Computed values

crystal, system, method, remark, core-level In 3d binding-energy shift (relative to its element's mean in the defect-free film) [eV]
amorphous oxide with a metal composition of In:Ga:Zn = 1:4:1, "In atom (neighbours O at 2.08, 2.11, 2.17, 2.28, 2.31 and 2.44 Å; nearest metal Zn at 3.14 Å), non-defective cell, melt-quench realization 7", LAK ΔSCF on r2SCAN geometries, not checked against measurements; a learned potential made the glass, 0.10